Simulation summary

Compound	Symmetry	Case	Theory	Remark	Static dielectric constant ε_0	experiment
RaMgPH	P3m1	+1% biaxial strain in the (0001) plane	r2SCAN+D3(BJ)	-	14.0	-
Ga3B2P5	R3m	-	PBEsol	doubtful	11.6	-
orthorhombic ordered Mg0.5Hg0.25Zn0.25Te0.25Se0.75	No. 25	-	r2SCAN	-	10.8	-
MgLaCuP2	P3m1	-2.4% biaxial strain in the (11-20) plane, other dimensions held	r2SCAN	-	18.7	-
Zr2N2O	I4/mmm	-	r2SCAN+D3(BJ)-ATM	-	13.9	-
monoclinic NaLi2TaO4	No. 12	-	r2SCAN+D3(BJ)-ATM	-	36.6	-
monoclinic ordered Mg0.5Zn0.5S0.25Te0.5Se0.25	No. 6	-	PBEsol	doubtful	9.5	-
cubic Ca6GeO8	No. 225	-	PBEsol	-	12.7	-
orthorhombic Mg2PN3	No. 36	uniaxially strained by +0.5% along [001]	PBEsol	-	9.7	-
monoclinic ordered MgSiP1.5Sb0.5	No. 5	in the unit cell of Mg2Si2P3As	PBEsol	doubtful	12.7	-
CuScAl4O8	R3m	-	r2SCAN+D3(BJ)	-	10.1	-
rhombohedral ordered In0.2Al0.8P0.8As0.2	No. 160	uniaxially strained by +2% along [1-100]	r2SCAN	-	10.2	-
cubic AlNbO4	No. 216	external pressure of 8 GPa	r2SCAN+D3(BJ)-ATM	-	3.8	AlNbO4 (C2/m) at ambient pressure: static permittivity 12 (ceramic, at microwave frequency)
triclinic ordered K0.5Rb0.5GaF3	No. 1	-	r2SCAN	-	5.7	-
Lu2Al2GaN5	R-3m	-3.6% uniaxial strain along [1-100]	r2SCAN	-	49.6	-
rhombohedral AgAlTe2	No. 166	-	r2SCAN	-	11.6	-
monoclinic Pb4O2SBr2	No. 12	-	PBEsol	-	26.6	-
trigonal Li2TiN2	No. 164	-	LDA+U	-	45.2	-
wolframite InTaO4	P2/c	+6.75% shear strain between [100] and [010]	r2SCAN	-	17.0	-
orthorhombic AgAlS2	No. 33	external pressure of 2 GPa	PBEsol	-	8.2	-
rhombohedral LiLuC2O6	No. 148	uniaxially strained by +0.8% along [0001]	r2SCAN+D4	-	10.5	-
B1 AlN	-	(001) in-plane biaxial strain of -1.2%	AM05	-	17.5	unstrained AlN (wurtzite, P63mc): static permittivity 8.5 (300 K)
rhombohedral PbHfO3	No. 161	-	PBEsol	-	74.1	PbHfO3 (perovskite): static permittivity 100
monoclinic MgLi2SnSe3Te	No. 8	-	PBEsol	doubtful	8.8	-
orthorhombic SrYAgS3	No. 63	-	r2SCAN	-	17.6	-
tetragonal NaGaO2	No. 122	(100) in-plane biaxial strain of -3%	r2SCAN	-	6.9	-
rhombohedral ordered IrPTe0.25S0.75	No. 146	-	r2SCAN+D3(BJ)-ATM	-	17.1	-
ZnAl2HfN4	I-42m	-	r2SCAN	-	9.7	-
CaAuF5	P-1	-0.5% biaxial strain in the (001) plane	PBEsol	-	6.7	-
beta-Ga2Se3	-	(010) in-plane biaxial strain of +4.5%	r2SCAN	-	11.0	-
Ruddlesden-Popper Ba2ZrO4	-	(001) in-plane biaxial strain of -4.5%	r2SCAN	-	29.8	-
rhombohedral Li4BaSb2	No. 166	-	PBEsol	doubtful	18.8	-